Simulation summary

We ran DFT (PBEsol) on Cu4Rh2Ti5Al in No. 107 (remark: doubtful: the cell and its end members may not have kept one structure) and found that its E_mix (ref. Cu2RhAl3 and Cu2RhTi3, both P4/mmm) is -31.59 meV/atom.